First-principles data

According to r²SCAN ΔSCF, the O atom (of those within 4 Å) whose 1s level changes most at an O vacancy holding one H (charge -1; with two electrons trapped on metals) in a-InGaZnO$_4$ (cooling rate 270 K/ps) (remark: not checked against measurements; a learned potential made the glass; most sites may ionize in a larger cell; some sites aren't minima in HSE06; most sites include a lasting rearrangement of the glass; most sites are probably less stable than at charge +1) has a 1σ of the O 1s CLS (N = 22 sites) of 0.59 eV.
At the rev-vdW-DF2//r²SCAN+rVV10 level, the reaction MoCp2H2 → MoH(C5H5)2* + H* (MoCp2H2 = bis(cyclopentadienyl)dihydridomolybdenum) at a full inhibitor layer of bis(dimethylamino)dimethylsilane (bound by SiMe2(NMe2)2 → SiC6H17N2* + ½ H2; 2.0 per nm²), less one molecule per cell, on pristine Mo(110) (slab cell with a surface area of 1.54 nm²) (remark: not checked against measurements) shows a ΔE‡ relative to the separated reactants of -1.74 eV, a barrier height measured from the adsorbed state of 0.17 eV, a transition-state destabilization by the inhibitor (positive if raised), inhibited minus uninhibited surface at their respective best sites of 1.17 eV and an adsorbed-product state energy with respect to the isolated reactants of -2.41 eV.
According to DFT-PBEsol, a 4-atom Cu cluster on TiN(111), with a full layer of O in the places of the next N (lowest form found, unreacted with the surface) (remark: the same calculation in r2SCAN+rVV10 missed its lab check; an idealized termination) has an energy released per atom when isolated adatoms aggregate into the cluster (positive if exothermic) of 0.58 eV, an energy cost of splitting off one atom as an isolated adatom of 0.98 eV, a per-atom energy with the bulk metal as zero of 1.49 eV, an average binding energy per atom of the supported cluster, free-atom reference (positive = bound) of 2.58 eV and an energy to split into supported clusters of 2 and 2 atoms of 2.69 eV.
At the rev-vdW-DF2 level, CHCHCH(O)CHCCC(ads) on Ru(10$\bar{1}$1) (remark: this method missed its lab check) shows a formation energy taking CH$_4$(g), H$_2$O(g) and H$_2$(g) as reference states of 6.86 eV.
At the r²SCAN+rVV10 level, the reaction O-[C4H12NSi]* + MoO2Br2 → O-MoOBr2(O[C4H12NSi])* at a full inhibitor layer of bis(dimethylamino)dimethylsilane (bound by SiMe2(NMe2)2 + H* → SiC4H12N* + C2H7N; 2.1 per nm²) on amorphous SiO$_2$ surface bearing 4.1 OH groups per nm² (slab cell with a surface area of 1.45 nm²) (remark: one patch of a glass that a learned potential made; the slab has a lower form) shows a reacting Si-O distance at the transition state (shorter of two) of 1.72 Å, a longer reacting Si-O distance at the transition state of 1.78 Å and a reacting Mo–O bond distance at the saddle point of 3.15 Å.
At the r²SCAN+rVV10 level, SiH2(NMe2)2 adsorbed on bare NiAl(110) (molecular adsorption, coverage 1.08 nm⁻²) shows an adsorption-induced deformation energy of the surface of 0.49 eV, a molecular deformation energy on adsorption of 1.74 eV, an adsorbate-surface interaction energy relative to the deformed fragments of -4.38 eV and a change in nonlocal dispersion energy on adsorption of -0.65 eV.
According to ωB97M-V//r²SCAN+rVV10, H2O2 adsorbed on fluorinated monoclinic HfO2(001), with 7.6 bridging F per nm² (coverage 0.95 per nm², intact) (remark: not checked against measurements; one of several forms of this termination; the surface is metastable, as it has a lower form) has an E$_{ad}$ (negative values indicate attraction to the surface) of -1.49 eV.
According to DFT-PBEsol, substitutional Pd on the Ir site at the 1/2⟨110⟩ 60° dislocation in cubic Ir [Fm$\bar{3}$m] (b = 1/2⟨110⟩, ξ ∥ ⟨110⟩, (111) glide plane, defect repeated periodically every 8.1 Å along the line) (remark: the same calculation in r2SCAN missed its lab check in other metals) has a defect–dislocation binding energy, positive for attraction of 0.41 eV.
At the LAK + Landauer transport level, the hcp Ru(0001) / fcc Ir(111) junction (the lowest in energy of 3 small samples, listed from the bottom up, strained by up to 0.3%, close-packed rows parallel, with about 25% of the atoms exchanged at random between the two interfacial planes) (remark: the same calculation in r2SCAN missed its lab check on sharp joins of pure metals; the mixing is imposed, and needn't be stable) shows an area-specific resistance of 0.320 fΩ m², a mean electron reflectance for upward incidence from the lower Ru of 33.1 %, an average reflection probability R for electrons incident from the upper Ir side of 39.3 % and an area-normalized Landauer conductance of 1.132 ×10¹⁵ S/m².
At the DFT-PBEsol level, a single Au adatom on Si(111), with one CH3 on each top Si atom (adsorption only, no surface reaction) (remark: the same calculation in r2SCAN+rVV10 missed its lab check; may include a change of the surface itself) shows a binding energy relative to the free atom (positive = bound) of 0.48 eV.
At the rev-vdW-DF2//r²SCAN+rVV10 level, the reaction N-H* + HfCp2Me2 → N-Hf(C5H5)2Me* + CH4 (HfCp2Me2 = bis(cyclopentadienyl)dimethylhafnium) at a full inhibitor layer of acetic acid (bound by AcOH + NH2* → C2H3O2* + NH3; 4.3 per nm²) on amorphous Si$_3$N$_4$, surface groups: 4.3 NH$_2$/nm² + 4.3 NH/nm² (slab cell with a surface area of 1.16 nm²) (remark: not checked against measurements; its edge-sharing tetrahedra may be unusually reactive; one patch of a glass that a learned potential made; the slab has a lower form) shows an adsorbed-product state energy with respect to the isolated reactants of 0.98 eV and a net reaction energy with reactants and products at infinite separation of -0.26 eV.
According to hybrid DFT (HSE06), V_O defect in amorphous In-Ga-Zn oxide, In/Ga/Zn = 3/1/2 (Fermi level at the conduction band edge, relative to ½O$_2$) (remark: a learned potential made the glass; not checked against measurements) has a standard deviation over samples of the formation energy at the most stable site, charge +2 of 0.28 eV and a standard deviation over samples of the formation energy at the most stable site, charge 0 of 0.27 eV.
At the hybrid DFT (HSE06) level, an Os dopant on an Al site in 2H-AlN (ground-state structure at each charge state q) (remark: not checked against measurements) shows a ΔE$_f$ (q = 0) at a hydrostatic volume change ΔV/V$_0$ = -1.5% of 88 meV, a ΔE$_f$ (q = 0) at a hydrostatic volume change ΔV/V$_0$ = +1.5% of -85 meV, a change in defect formation energy at -2% biaxial strain in the (001) plane for charge state 0 of 401 meV, a change in defect formation energy at +2% biaxial strain in the (001) plane for charge state 0 of -378 meV, a ΔE$_{form}$ (-1% strain, uniaxial stress ∥ [100], q = 0, most stable orientation) of 30 meV and a ΔE$_{form}$ (+1% strain, uniaxial stress ∥ [100], q = 0, most stable orientation) of -94 meV.
At the hybrid DFT (HSE06) level, a Ga vacancy near the interface of Al2O3 on GaN(0001) (4.2 Å into the GaN from interface 2 (N-face (000$\bar{1}$) GaN against Al$_2$O$_3$), site bonded to 4 N) (remark: one site in one model; a metastable level; a broken-symmetry spin state; this method missed its lab check) shows a vertical CTL from q = +1 to q = 0 with respect to the GaN VBM of 1.13 eV, a lattice relaxation energy following the vertical +1 → 0 transition of 0.41 eV, a vertical CTL from q = 0 to q = +1 with respect to the GaN VBM of 0.16 eV, a lattice relaxation energy following the vertical 0 → +1 transition of 0.56 eV and a mass-weighted displacement ΔQ between charge states +1 and 0 of 2.0 amu^½ Å.
At the r²SCAN+rVV10 on rescaled PBEsol geometries level, an atomic H adsorbate on the (111)-oriented surface of cubic Cu [Fm$\bar{3}$m] (unreconstructed stepped (557) surface with 12.4 Å wide terraces and close-packed A-type steps ({100}-type microfacets), one H every 7.6 Å along the step direction) (remark: not checked against measurements) shows an E$_{terrace}$ − E$_{step}$ (total energies at the most stable site of each kind, positive if the step is preferred) of 0.08 eV, a change in step formation energy per unit length when H moves from a terrace site to a step site of -10 meV/Å, a log10 enrichment factor of the preferred step site over the preferred terrace site from dilute-limit Boltzmann statistics at 25 °C of 1.3, a log10 enrichment factor of the preferred step site over the preferred terrace site from dilute-limit Boltzmann statistics at 200 °C of 0.8 and a log10 enrichment factor of the preferred step site over the preferred terrace site from dilute-limit Boltzmann statistics at 400 °C of 0.6.
According to LAK on r²SCAN geometries, an In atom (bonded to 5 O; 3.37 Å from the defect) at an O vacancy (charge +2; the missing O was bonded to 1 In and 3 Zn; nearest metals Zn at 2.1 Å, In at 2.2 Å, Zn at 2.3 Å, Zn at 2.4 Å and In at 3.4 Å) in a-In-Zn-O (cation ratio In:Zn = 1:3) (remark: such values missed their lab check, which had only other elements; a learned potential made the glass; includes a lasting rearrangement of the glass) has a nuclear quadrupole interaction constant C_Q(¹¹⁵In) of -99 MHz.